First-principles data

## Al2MgO4 in I41/amd
PBE0-1/3 results
theoretical widest gap in the density of states around E_F: 8.787 eV
theoretical energy gap between occupied and unoccupied states: 8.787 eV

## ordered Ga2.5Al0.5N2P in P3, neutral V_{N} defect (next to 1 Al and 3 Ga), 36-atom cell
r2SCAN results
mean radial displacement of the defect's first coordination shell (positive outward): -0.003 Å
maximum host-atom displacement: 0.447 Å

## ScRbCs2At6 in Fm-3m, neutral Sc_{i} defect, 30-atom cell, from the pure elements
r2SCAN results
defect formation enthalpy ΔH_f: 1.74 eV

## SrAl2As2 in P63/mmc, (11-20) surface, 8.0 Å film
vdW-DF2 results
remark: doubtful: it includes the strain energy of another functional's geometry
γ_surf: 0.78 J/m2

## ordered LiMg1.5Cd0.5ScTe4 in C2
PBEsol results
calculated density: 4.107 g cm⁻³
mean distance to the closest neighbouring atom: 2.766 Å
a-axis length: 9.094 Å
lattice parameter b: 12.80 Å
unit-cell parameter c: 9.097 Å
cell angle beta (conventional cell): 90.01 degrees

## Al3Ni2Ru3Ti2 in P4mm, Pd_{Ni} defect (next to 4 Al, 4 Ni, 2 Ru and 4 Ti), 1 in 8
HSE06 results
substitution energy E_sub: -0.56 eV

## WYO4 in Cmmm, (010) face, 3.4 Å film
HSE06 results
density of electronic states g(E) within roughly 0.2 eV on either side of the Fermi level: 0.316 states/eV per atom

## CoNbP in P31m, neutral V_{Nb} defect, 27-atom cell, from the pure elements
MS-PBEl results
remark: doubtful: it includes the strain energy of another functional's geometry
defect formation enthalpy ΔH_f: 1.77 eV

## Y2Sb in P4/nmm, (100) face, 8.8 Å film
HISS+SOC results
remark: doubtful: it includes the strain energy of another functional's geometry
γ_surf: 0.98 J/m2

## TaCo2Al5 in I4/mmm, (100) surface, 3.9 Å film
HSE06 results
magnetic moment per atom: 0.39 μ_B/atom

## TiGeO4 in I-4m2
HSE06 results
theoretical band-gap energy: 3.96 eV

## PtPdCaGe2 in I-4m2, neutral V_{Ca} defect, 25-atom cell
PBEsol+DMFT results
maximum long-time d-shell magnetic moment in the paramagnetic phase: 0.014 μB
largest instantaneous d-shell magnetic moment: 0.715 μB

## TiVNi2Si2Ge2 in Fmmm
AM05 results
remark: doubtful: it includes the strain energy of another functional's geometry
enthalpy of formation: -0.41 eV atom⁻¹

## LaCu2InO4 in P-3m1
MACE-MPA-0 (machine-learned potential) results
C44: 16.24 GPa
polycrystalline Poisson's ratio ν (Hill average): 0.382
longitudinal sound speed in the polycrystalline material: 5.048 km s⁻¹
speed of sound (shear waves, polycrystal): 2.210 km s⁻¹
Debye temperature from elastic wave velocities: 291.4 K

## Zn3BeTe4 in P-4m2
mTASK results
theoretical widest gap in the density of states around E_F: 3.013 eV
theoretical energy gap between occupied and unoccupied states: 3.013 eV

## CoTiSr4O8 in Cmmm, N_{O} defect (next to 1 Co), 1 in 16
PBEsol results
substitution energy E_sub: 4.05 eV